Calculated properties

FeCu₂Na₃O₆ (C2/m, No. 12), gap: HSE06, wavelength: 257, period: 104, width: 31, height: 155 / r2SCAN+U with the gap of HSE06, with independent particles / Re(ñ) of the film at 257 nm: 1.31 / thin-film extinction coefficient (k) at λ = 257 nm: 1.12